Q: What does HSE06 give for nitrogen hopping between interstitial positions in zinc-blende gallium phosphide (path: the lowest for long-range travel, charge 0) (remark: not checked against measurements)?
A: The migration barrier is 1.47 eV, the migration volume (positive if pressure raises the barrier) is -0.8 Å³, the slope of the migration barrier with tensile biaxial strain in the (001) plane (minimum over orientations) is -49 meV/%, the slope of the migration barrier with tensile biaxial strain in the (001) plane (maximum over orientations) is 114 meV/%, the slope of the migration barrier with tensile strain under uniaxial stress along [110] (minimum over orientations) is -24 meV/% and the slope of the migration barrier with tensile strain under uniaxial stress along [110] (maximum over orientations) is 72 meV/%.

Q: What does optB86b-vdW on r2SCAN geometries give for Cu migration by the vacancy mechanism in TiB2 (space group P6/mmm) (on Ti's site, paired with a vacancy of Ti) (remark: not checked against measurements; an upper bound; activation energies built on it missed their lab check)?
A: The migration barrier (within the (001) plane) is 4.70 eV, the upper bound on the migration barrier (in all three dimensions) is 8.56 eV and the top of the highest hop in which the guest moves (above the lowest guest-vacancy pair) is 0.65 eV.

Q: What does PBEsol give for nitrogen hopping between interstitial positions in monoclinic hafnia (path: the lowest for long-range travel within one plane, charge +3) (remark: not checked against measurements)?
A: The migration barrier is 1.71 eV, the migration volume (positive if pressure raises the barrier) is 5.4 Å³, the slope of the migration barrier with tensile biaxial strain in the (001) plane is -79 meV/% and the slope of the migration barrier with tensile strain under uniaxial stress along [100] is -14 meV/%.

Task: estimate the HSE06 result for aluminum hopping between interstitial positions in zinc-blende indium phosphide (space group F-43m) (path: the lowest for long-range travel, charge +3).
Answer: migration barrier 1.69 eV

Q: What does RPBE on r2SCAN geometries give for tungsten hopping between interstitial positions in titanium silicon carbide (Ti3SiC2) (space group P6_3/mmc) (remark: not checked against measurements)?
A: The migration barrier (within the (001) plane) is 0.51 eV and the solution energy at the highest saddle (against bulk W) is 3.16 eV.

Task: estimate the r²SCAN result for diffusion of the pair of substitutional S and a vacancy on Al sites in bulk CsCl-type IrAl (remark: not checked against measurements).
Answer: migration barrier 2.10 eV

Q: What does RPBE give for Pt migration by the vacancy mechanism in hcp Ru (space group P63/mmc) (path: the lowest for long-range travel within one plane, on Ru's site, paired with a vacancy of Ru)?
A: The migration barrier is 2.29 eV.

Task: estimate the r²SCAN result for Ca migration by the interstitial mechanism in beta-Si3N4 (space group P63/m) (path: the lowest for long-range travel along one line, charge +2) (remark: not checked against measurements).
Answer: migration barrier 0.16 eV, migration volume (positive if pressure raises the barrier) 0.5 Å³, slope of the migration barrier with tensile biaxial strain in the (001) plane -25 meV/% and slope of the migration barrier with tensile strain under uniaxial stress along [100] -7 meV/%

Task: estimate the RPBE result for the Si adatom on Mo/Si-terminated A15 Mo3Si(211) (non-reconstructed surface, lowest-γ termination) (remark: the same calculation in r2SCAN missed its lab check on pure metals' adatoms; this ideal face wouldn't be stable in equilibrium).
Answer: migration barrier (across [01-1]) 0.98 eV

Q: What does PBEsol give for the Al adatom on fcc Al(110) (larger periodic cell containing 160 sites, ideal bulk-truncated surface) (remark: the same calculation in r2SCAN missed its lab check; this ideal face wouldn't be stable in equilibrium)?
A: The migration barrier (along [-110]) is 0.38 eV and the migration barrier (across [-110]) is 0.38 eV.

Task: estimate the HSE06 on r2SCAN geometries result for vacancy-assisted copper migration in Ta4N3 (space group I4/mmm) (ordered alloy, substitutional on the Ta site, paired with a Ta vacancy) (remark: not checked against measurements; a hybrid on so coarse a k-mesh is unreliable in a metal; activation energies built on it missed their lab check).
Answer: migration barrier (within the (001) plane) 4.68 eV

Q: What does RPBE on r2SCAN geometries give for vacancy-assisted gold migration in nickel monoaluminide (NiAl) (space group Pm-3m) (on the Al sublattice, in a pair with one Al vacancy) (remark: not checked against measurements; activation energies built on it missed their lab check)?
A: The migration barrier (in all three dimensions) is 2.23 eV and the top of the highest hop in which the guest moves (above the lowest guest-vacancy pair) is 2.23 eV.

Q: What does r²SCAN give for vacancy-assisted cobalt migration in rhodium metal (Rh) (space group Fm-3m) (on the Rh sublattice, in a pair with one Rh vacancy) (remark: not checked against measurements)?
A: The migration barrier (in all three dimensions) is 1.60 eV, the top of the highest hop in which the guest moves (above the lowest guest-vacancy pair) is 1.06 eV and the solute-vacancy binding energy (positive if they attract) is -0.01 eV.

Task: estimate the PBEsol on r2SCAN geometries result for vacancy-assisted ruthenium migration in hafnium (Hf) (space group P6_3/mmc) (on the Hf sublattice, in a pair with one Hf vacancy) (remark: not checked against measurements).
Answer: migration barrier (within the (001) plane) 0.84 eV, upper bound on the migration barrier (in all three dimensions) 0.85 eV, top of the highest hop in which the guest moves (above the lowest guest-vacancy pair) 0.84 eV and solute-vacancy binding energy (positive if they attract) 0.15 eV

Q: What does optB86b-vdW on r2SCAN geometries give for Mg migration by the vacancy mechanism in NiSi (space group Pnma) (on Si's site, paired with a vacancy of Si, axes b < a < c) (remark: not checked against measurements; an upper bound; activation energies built on it missed their lab check)?
A: The migration barrier (along [010]) is 1.43 eV, the upper bound on the migration barrier (in all three dimensions) is 1.76 eV and the top of the highest hop in which the guest moves (above the lowest guest-vacancy pair) is 0.35 eV.

Task: estimate the r²SCAN result for V_Ni–V_Si complex in dinickel silicide (Ni2Si) (space group Pnma) (remark: this method missed its lab check on diffusion in compounds; a lower path may exist).
Answer: migration barrier (along c) 1.06 eV, activation energy of diffusion, formation plus migration (along c, stoichiometric crystal at 300 °C) 2.83 eV and migration barrier counted from the lowest metastable state on its path (along c) 0.97 eV

Task: estimate the PBEsol result for diffusion of the pair of substitutional Cr and a vacancy on Al sites along the (01-12) twin boundary in corundum Al2O3 (with charge -3) (remark: not checked against measurements; no finite-size charge correction).
Answer: migration barrier (along [2-1-10]) 1.52 eV, migration barrier (along [01-1-1]) 2.16 eV and migration barrier in the easiest direction minus the bulk's -1.39 eV

Task: estimate the HSE06 result for chlorine hopping between interstitial positions in 4H-silicon carbide (space group P6_3mc) (path: the lowest for long-range travel within one plane, charge -1) (remark: not checked against measurements).
Answer: migration barrier 1.33 eV

Q: What does r²SCAN give for diffusion of the Al vacancy along the coincidence interface of Al3Sc(111) with Ta-terminated WC-type TaN(0001) (matched at 1:4 surface cells, rotated by 0°, TaN strained by -1.6% and -1.6%) (remark: this method missed its lab check; an idealized interface)?
A: The migration barrier (along [10-1]) is 1.12 eV, the migration barrier (along [-12-1]) is 1.12 eV, the migration barrier in the easiest direction minus the bulk's is 0.07 eV and the migration barrier in the easiest direction minus the bulk's, plus the segregation energy is 0.34 eV.

Task: estimate the HSE06 result for manganese hopping between interstitial positions in diamond (carbon) (path: the lowest for long-range travel, charge +1) (remark: a doubtful electronic state).
Answer: migration barrier 1.97 eV

Task: estimate the r²SCAN result for Ca on Si's site paired with one Si vacancy in CaSi (space group Cmcm) (remark: this method missed its lab check on diffusion in compounds; uses lower magnetic states in which it wasn't relaxed).
Answer: migration barrier (along c) 1.76 eV, activation energy of diffusion, formation plus migration (along c, stoichiometric crystal at 300 °C) 5.47 eV and migration barrier counted from the lowest metastable state on its path (along c) 0.81 eV

Task: estimate the PBEsol result for interstitial Al in Al3Li (space group Pm-3m) (remark: the same calculation in r2SCAN missed its lab check on diffusion in compounds; its lowest form is Al on Li's site plus Li interstitial).
Answer: migration barrier 0.39 eV, activation energy of diffusion, formation plus migration (stoichiometric crystal at 300 °C) 2.56 eV and migration barrier counted from the lowest metastable state on its path 0.00 eV

Task: estimate the PBEsol result for the Si adatom on Si-terminated C49 ZrSi2(021) (top atoms shifted to the lowest form found in the cut's own cell) (remark: the same calculation in r2SCAN missed its lab check on pure metals' adatoms; uses lower magnetic states in which it wasn't relaxed).
Answer: migration barrier (along [100]) 0.31 eV, activation energy of diffusion, formation plus migration (along [100], stoichiometric crystal at 300 °C) 0.52 eV and migration barrier counted from the lowest metastable state on its path (along [100]) 0.20 eV

Q: What does r²SCAN give for molybdenum-vacancy-assisted migration of molybdenum-site chromium in body-centered cubic molybdenum (path: the lowest for long-range travel)?
A: The migration barrier is 1.35 eV.

Task: estimate the PBEsol result for fluorine hopping between interstitial positions in hafnon (hafnium silicate) (path: the lowest for long-range travel along one line, charge +1) (remark: not checked against measurements).
Answer: migration barrier 1.46 eV

Task: estimate the RPBE on r2SCAN geometries result for Ag migration by the vacancy mechanism in Cu (space group Fm-3m) (on Cu's site, paired with a vacancy of Cu) (remark: not checked against measurements).
Answer: migration barrier (in all three dimensions) 0.67 eV, top of the highest hop in which the guest moves (above the lowest guest-vacancy pair) 0.53 eV and solute-vacancy binding energy (positive if they attract) 0.13 eV

Task: estimate the PBEsol result for a missing molybdenum atom in pentamolybdenum trisilicide (Mo5Si3) (space group I4/mcm) (remark: the same calculation in r2SCAN missed its lab check on diffusion in compounds).
Answer: migration barrier (along c) 2.05 eV and activation energy of diffusion, formation plus migration (along c, stoichiometric crystal at 300 °C) 3.21 eV

Q: What does RPBE on r2SCAN geometries give for ruthenium hopping between interstitial positions in zirconium (Zr) (space group P6_3/mmc) (remark: not checked against measurements; activation energies built on it missed their lab check)?
A: The migration barrier (in all three dimensions) is 0.30 eV.

Task: estimate the r²SCAN result for the Si atom adsorbed on the Si-terminated C49-TiSi2(010) surface (non-reconstructed surface, lowest-γ termination) (remark: this method missed its lab check on pure metals' adatoms; this ideal face wouldn't be stable in equilibrium).
Answer: migration barrier (along [100]) 0.69 eV, migration barrier counted from the lowest metastable state on its path (along [100]) 0.20 eV, migration barrier (across [100]) 0.77 eV and migration barrier counted from the lowest metastable state on its path (across [100]) 0.20 eV

Task: estimate the r²SCAN result for diffusion of the Ti vacancy in bulk rock-salt TiN (remark: not checked against measurements).
Answer: migration barrier 3.87 eV

Q: What does r²SCAN give for Cu migration by the vacancy mechanism in VN (space group P-6m2) (on V's site, paired with a vacancy of V) (remark: not checked against measurements; a structure wasn't relaxed in its final electronic state; activation energies built on it missed their lab check)?
A: The migration barrier (within the (001) plane) is 2.29 eV, the upper bound on the migration barrier (in all three dimensions) is 2.99 eV and the top of the highest hop in which the guest moves (above the lowest guest-vacancy pair) is 1.25 eV.

Task: estimate the PBEsol result for a missing silicon atom in diplatinum silicide (Pt2Si) (space group I4/mmm) (remark: the same calculation in r2SCAN missed its lab check on diffusion in compounds; a lower path may exist).
Answer: migration barrier (in the basal plane) 3.09 eV, activation energy of diffusion, formation plus migration (in the basal plane, stoichiometric crystal at 300 °C) 4.38 eV, migration barrier (along c) 3.91 eV and activation energy of diffusion, formation plus migration (along c, stoichiometric crystal at 300 °C) 5.21 eV